Calculated properties

Zr<sub>2</sub>Ta<sub>3</sub>Ge<sub>4</sub> (zirconium tantalum germanide) (space group P2<sub>1</sub>/c) was studied in r²SCAN+SOC, where its density of states within about 0.4 eV of the Fermi level equals 0.344 states/eV per atom.